Simulation summary

| formula | symmetry | method | result |
|---|---|---|---|
| Sc6InP2S3 | C2/m | r2SCAN meta-GGA | average partial charge on scandium by Bader partitioning 1.63 e; average partial charge on indium by Bader partitioning -1.44 e; average partial charge on phosphorus by Bader partitioning -1.88 e; average partial charge on sulfur by Bader partitioning -1.53 e |
| BaCaF₇Mo | P2₁/c | r2SCAN+U | electron effective mass for density of states calculations 16 m_0; effective density of states for electrons at T = 300 K 1.6e+21 cm^-3; energy difference from the first conduction band to the next with the same spin 0.00 eV; energy of the opposite-spin conduction band minimum above the CBM 0.00 eV; m*_DOS,h 21 m_0; 300 K effective density of valence-band states NV 2.5e+21 cm^-3 |